DFT results

amorphous In-Ga-Zn oxide (In:Ga:Zn = 2:3:1), O atom (bonded to 2 In and 2 Ga; 2.71 Å from the defect) at an O vacancy holding two H (charge 0; as two H on metals; the missing O was bonded to 2 In and 2 Ga; nearest metals Ga at 2.2 Å, In at 2.3 Å, In at 2.4 Å, Ga at 2.5 Å and In at 3.4 Å) by r2SCAN (remark: not checked against measurements; a learned potential made the glass; with the core hole its sign may differ) -> initial-state ΔBE(O 1s) vs. the O mean in the defect-free film 0.33 eV, initial-state contribution to the O 1s binding energy shift, referenced to the same atom with no defect present 0.02 eV